Formula; Symmetry; Case; lab value; Functional; Remark; Result
cubic Fe; No. 225; -; "Fe (bcc, Im-3m): shear modulus = 81.6 GPa; Fe (α, bcc, Im-3m): Young's modulus = 207 GPa (298 K)"; SCAN; doubtful; "density of electronic states g(E) within roughly 0.2 eV on either side of the Fermi level 1.551 states/eV per atom; average electron speed at the Fermi level 3.830 10⁵ m/s; Voigt–Reuss–Hill shear modulus 193.2 GPa; E_Hill 488.6 GPa; C11 488.9 GPa; C12 273.8 GPa"
monoclinic Ni2Co2SiGe3; No. 6; uniaxial strain ∥ [010]: -3%; -; DFT (PBE); -; density of electronic states g(E) within roughly 0.2 eV on either side of the Fermi level 0.388 states/eV per atom
Zr2Ga3Al3; I-4m2; -0.8% biaxial strain in the (001) plane; -; r2SCAN meta-GGA; -; density of electronic states g(E) within roughly 0.2 eV on either side of the Fermi level 0.229 states/eV per atom
rhombohedral Zr5C2N3; No. 166; under 8 GPa; -; DFT-LDA; -; density of electronic states g(E) within roughly 0.2 eV on either side of the Fermi level 0.237 states/eV per atom
trigonal WNbTiN3; No. 156; -; -; revTPSS; -; density of electronic states g(E) within roughly 0.2 eV on either side of the Fermi level 0.421 states/eV per atom
trigonal PtHf3C3Sn; No. 156; under 6 GPa; -; LAK; -; density of electronic states g(E) within roughly 0.2 eV on either side of the Fermi level 0.250 states/eV per atom
Heusler Co2MnGe; -; -; ordered moment = 3.61 μB (for Mn, spin moment, neutron scattering); DFT (PBEsol); -; "density of electronic states g(E) within roughly 0.2 eV on either side of the Fermi level 0.321 states/eV per atom; average electron speed at the Fermi level 5.012 10⁵ m/s; degree of spin polarisation around EF 97.55 %; maximum local spin moment 2.902 μB"
rhombohedral ZrHfNO; No. 160; -; -; DFT (PBEsol); -; "density of electronic states g(E) within roughly 0.2 eV on either side of the Fermi level 0.370 states/eV per atom; average electron speed at the Fermi level 7.051 10⁵ m/s"
tetragonal InNiSi; No. 107; -; -; DFT (PBEsol); -; "density of electronic states g(E) within roughly 0.2 eV on either side of the Fermi level 0.532 states/eV per atom; average electron speed at the Fermi level 7.753 10⁵ m/s"
hcp Pd; No. 194; -; Pd (fcc, Fm-3m): shear modulus = 46.1 GPa, Young's modulus = 117 GPa; optB86b-vdW; -; "density of electronic states g(E) within roughly 0.2 eV on either side of the Fermi level 2.333 states/eV per atom; average electron speed at the Fermi level 2.452 10⁵ m/s; Voigt–Reuss–Hill shear modulus 39.40 GPa; E_Hill 110.4 GPa; C11 252.9 GPa; C12 178.7 GPa"
hexagonal WNbSe4; No. 187; -; -; rev-vdW-DF2; -; density of electronic states g(E) within roughly 0.2 eV on either side of the Fermi level 0.474 states/eV per atom
Mn6AlBSb; P-6; spins ferromagnetic; -; WC; -; "density of electronic states g(E) within roughly 0.2 eV on either side of the Fermi level 0.990 states/eV per atom; degree of spin polarisation around EF 34.41 %; maximum local spin moment 2.487 μB"
ZrTe2; P-3m1; -; -; DFT-LDA; -; "density of electronic states g(E) within roughly 0.2 eV on either side of the Fermi level 0.341 states/eV per atom; average electron speed at the Fermi level 5.347 10⁵ m/s"
trigonal ZnCuO2; No. 156; -; -; DFT (PBE); -; "density of electronic states g(E) within roughly 0.2 eV on either side of the Fermi level 0.708 states/eV per atom; average electron speed at the Fermi level 2.031 10⁵ m/s"
cubic Ti; No. 229; -; -; revPBE; -; "density of electronic states g(E) within roughly 0.2 eV on either side of the Fermi level 2.402 states/eV per atom; average electron speed at the Fermi level 2.829 10⁵ m/s"
orthorhombic SnGe5; No. 44; -; -; DFT (PBEsol); -; density of electronic states g(E) within roughly 0.2 eV on either side of the Fermi level 0.034 states/eV per atom
trigonal PbGe2C; No. 156; under 6 GPa; -; SCAN; -; "density of electronic states g(E) within roughly 0.2 eV on either side of the Fermi level 0.415 states/eV per atom; average electron speed at the Fermi level 7.994 10⁵ m/s"
monoclinic Ni2PtZrSi4; No. 6; -; -; SCAN; -; density of electronic states g(E) within roughly 0.2 eV on either side of the Fermi level 0.376 states/eV per atom
cubic AgGa; No. 221; -; -; DFT (PBEsol); -; "density of electronic states g(E) within roughly 0.2 eV on either side of the Fermi level 0.358 states/eV per atom; average electron speed at the Fermi level 11.57 10⁵ m/s; C11 72.97 GPa; C12 89.98 GPa; C44 4.89 GPa"
orthorhombic FeRuBi2O6; No. 25; -; -; AM05; doubtful; "density of electronic states g(E) within roughly 0.2 eV on either side of the Fermi level 0.428 states/eV per atom; degree of spin polarisation around EF -58.51 %; maximum local spin moment 3.572 μB"
hexagonal PbSi; No. 186; -; -; r2SCAN meta-GGA; doubtful; density of electronic states g(E) within roughly 0.2 eV on either side of the Fermi level 0.043 states/eV per atom
tetragonal NbHf2N3; No. 139; uniaxial strain ∥ [001]: +1.2%; -; r2SCAN meta-GGA; -; "density of electronic states g(E) within roughly 0.2 eV on either side of the Fermi level 0.293 states/eV per atom; strain energy 2.446 meV atom⁻¹; uniaxial tensile stress (negative in compression) 5.976 GPa"
B2 ZnAu; No. 221; -; -; PW91; -; density of electronic states g(E) within roughly 0.2 eV on either side of the Fermi level 0.238 states/eV per atom
MoReS4; -; sheet, +0.5% uniaxial strain in its plane, at right angles to a shortest lattice vector; -; PBE+SOC; -; density of electronic states g(E) within roughly 0.2 eV on either side of the Fermi level 0.551 states/eV per atom